{"formula": "MoCuAl4", "sg": "P4/mmm", "case": "Mn substituting for Cu, 1 in 4", "xc": "r2SCAN", "density of states within about 0.4 eV of the Fermi level [states/eV per atom]": 0.498, "spin polarisation near the Fermi level [%]": -6.18, "net spin moment of the cell [μB]": 4.894, "largest spin moment on one atom [μB]": 3.229}
{"formula": "rhombohedral Pt2Cu2Al", "sg": "R-3m", "case": "neutral Cu vacancy (V_Cu), 35 atoms per supercell", "xc": "rev-vdW-DF2", "density of states within about 0.4 eV of the Fermi level [states/eV per atom]": 0.615}
{"formula": "rhombohedral RuIrNi2Al4", "sg": "R-3m", "case": "Pt on the Ir site (Pt_Ir), 1 of 4 replaced", "xc": "r²SCAN-L", "density of states within about 0.4 eV of the Fermi level [states/eV per atom]": 0.487}
{"formula": "rhombohedral Ti2NbMo3N6", "sg": "R3", "case": "C on the N site (C_N) (site 1 of 2), 1 of 24 replaced", "xc": "r2SCAN", "density of states within about 0.4 eV of the Fermi level [states/eV per atom]": 0.334}
{"formula": "orthorhombic ordered Rh7Si0.5Ge0.5", "sg": "Fmm2", "xc": "TM", "density of states within about 0.4 eV of the Fermi level [states/eV per atom]": 1.281}
{"formula": "B20 PtAl", "case": "Pd on the Al site (Pd_Al), 1 of 16 replaced", "xc": "r2SCAN", "density of states within about 0.4 eV of the Fermi level [states/eV per atom]": 0.313}
{"formula": "hexagonal HfZr6In", "sg": "P-6m2", "xc": "r2SCAN", "density of states within about 0.4 eV of the Fermi level [states/eV per atom]": 0.896}
{"formula": "Ruddlesden–Popper Sr2LaMn2O7", "case": "neutral O vacancy (V_O) (site 1 of 3), 48 atoms per supercell", "xc": "r2SCAN", "density of states within about 0.4 eV of the Fermi level [states/eV per atom]": 0.104, "spin polarisation near the Fermi level [%]": 99.79, "net spin moment of the cell [μB]": 30, "largest spin moment on one atom [μB]": 3.356}
{"formula": "tetragonal Hf5Pt3", "sg": "I4/mcm", "case": "neutral Hf vacancy (V_Hf) (4-fold site), 32 atoms per supercell", "xc": "r2SCAN", "density of states within about 0.4 eV of the Fermi level [states/eV per atom]": 0.935}
{"formula": "TaMo5Pt10", "sg": "Immm", "xc": "r2SCAN", "density of states within about 0.4 eV of the Fermi level [states/eV per atom]": 1.009, "energy of mixing from Mo3Pt5 and Ta3Pt5 in the Cmmm structure [meV/atom]": 27.76}
{"formula": "tetragonal BaNi2SnSb", "sg": "P4/nmm", "case": "neutral Ba vacancy (V_Ba), 30 atoms per supercell", "xc": "r2SCAN", "density of states within about 0.4 eV of the Fermi level [states/eV per atom]": 0.685}
{"formula": "tetragonal Co2VSi2", "sg": "I4/mmm", "xc": "HSE06", "remark": "doubtful: the cells may be in different spin or electronic states, so their differences needn't come from the stated change", "density of states within about 0.4 eV of the Fermi level [states/eV per atom]": 0.341}
{"formula": "tetragonal Mo10Si5P", "sg": "I422", "case": "As on the Si site (As_Si) (next to 8 Mo and 2 P), 1 of 15 replaced", "xc": "r2SCAN", "density of states within about 0.4 eV of the Fermi level [states/eV per atom]": 0.686}
{"formula": "HfTiTa2Se8", "sg": "P-1", "xc": "rev-vdW-DF2", "density of states within about 0.4 eV of the Fermi level [states/eV per atom]": 0.453, "energy of mixing from TiTaSe4 and HfTaSe4 in the C2/m structure [meV/atom]": 2.915}
{"formula": "hexagonal Nb5Pt3O", "sg": "P63/mcm", "case": "neutral Pt-on-Nb antisite defect (Pt_Nb) (8-fold site), 36 atoms per supercell", "xc": "r2SCAN", "density of states within about 0.4 eV of the Fermi level [states/eV per atom]": 0.637}
{"formula": "orthorhombic Ta3Nb4N7", "sg": "Amm2", "case": "O on the N site (O_N) (site 1 of 7), doped with 7.14% oxygen", "xc": "r2SCAN", "density of states within about 0.4 eV of the Fermi level [states/eV per atom]": 0.127}